When interstitial N at the Σ11 (113)[1-10] symmetric tilt grain boundary in L12 Al3Sc (A = 1.11 nm² per solute) is calculated with RPBE (remark: not checked against measurements), the Rice-Wang change in work of separation per solute atom, solute left in its as-cleaved position (negative if embrittling) is -0.10 eV.